Computed values

With rev-vdW-DF2, we obtain for SiH$_{3}$SiH$_{2}$SiH$_{2}$ on the Si-terminated tetragonal WSi$_{2}$(112) surface at an initial W coverage of 18.5 atoms/nm² (in-plane cell area 1.24 nm²) (remark: an adsorbate has partly split; an adsorbed state may be short-lived; the layer is metastable) a d$_{min}$(Si–W), adsorbate Si to surface W of 2.48 angstrom, a d$_{min}$(H–W), adsorbate H to surface W of 1.86 angstrom, a longest Si-H bond length in the adsorbate of 1.77 angstrom and a longest Si–Si bond in the adsorbed species of 2.89 angstrom.

With r2SCAN meta-GGA, we obtain for carbon substituting for oxygen together with added hydrogen near the amorphous Al$_{2}$O$_{3}$/amorphous InGaZnO$_{4}$ interface (in the amorphous InGaZnO$_{4}$, 0.1 Å away from interface 2) (remark: one site in one model; its depth differs with its charge; not checked against measurements) a binding energy of H relative to a free H atom (positive if bound), charge state 0 before and after binding of 2.98 eV and a binding energy of H relative to a free H atom (positive if bound), charge state -1 before and after binding of 4.05 eV.

Calculations on the reaction IrCp(CO)2(g) + 15/7 AlH(CH3)2(g) → IrAl(s) + 8/7 AlCp(g) + 2 CO(g) + 25/7 CH4(g) with ωB97M(2) with measured sublimation enthalpies and rev-vdW-DF2's formation energy of the solid (remark: the same calculation in ωB97M-V missed its lab check) yield a reaction enthalpy ΔH at T = 298 K of -2.19 eV.

Calculations on F on O's site in a stack of amorphous HfO2 and amorphous SiO2 between TiN(001) electrodes with 1.7 more O per nm² (5.4 Å from the electrode's outer plane at interface 1 (with the amorphous HfO2), in the amorphous HfO2, at a site bonded to 4 Hf, 8.6×10¹³ per cm²) with LAK (remark: one site in one model; includes another atom's leaving its site; includes a wider rearrangement of the stack; not checked against measurements) yield a defect formation energy, E$_{F}$ set by the metal electrode, μ from the total energies of the F$_{2}$ and O$_{2}$ molecules of -0.07 eV.